## Ba2Nb2O7 (Cmc21, no. 36), conduction-band electrons
r2SCAN + spin-orbit coupling results
Seebeck coefficient at 300 K and a carrier concentration of 1e+18 cm⁻³: -565 μV/K
Seebeck coefficient at 300 K and a carrier concentration of 1e+19 cm⁻³: -368 μV/K
Seebeck coefficient at 300 K and a carrier concentration of 1e+20 cm⁻³: -182 μV/K
Seebeck coefficient at 300 K and a carrier concentration of 1e+21 cm⁻³: -73 μV/K

## ScAuGe (P63mc, no. 186)
DFT-r2SCAN results
arithmetic mean of the phonon frequencies: 148 1/cm
ΘD from the first moment of the phonon DOS: 285 K
widest gap in the phonon density of states: 25 1/cm
zero-point energy: 27.6 meV per atom
heat capacity per unit mass at constant volume and 298 K: 0.226 kJ/(kg K)

## barium hydride chloride (P4/nmm, no. 129), T/K = 300
DFT-r2SCAN results
phonon thermal conductivity: 3.6 W m-1 K-1
κL (isotopically pure): 3.6 W m-1 K-1
κ_lat (grain size 100 nm): 2.7 W m-1 K-1
thermal diffusivity of the lattice: 2.7 mm²/s
ρc_v: 1.35 MJ/(m³ K)
Cv-weighted anharmonic phonon linewidth as % of frequency: 2.5

## tungsten semicarbide (Pbcn, no. 60)
DFT-r2SCAN results
electron–phonon mass-enhancement parameter λ: 0.77
relative contribution of the three lowest phonon branches to λ: 16 %
SC transition temperature (Tc): 6.7 K
anisotropic superconducting transition temperature: 6.8 K
McMillan superconducting critical temperature: 7.3 K
Allen-Dynes superconducting critical temperature: 7.7 K
measured: W2C (L'3, P63/mmc): superconducting temperature = 2.74 K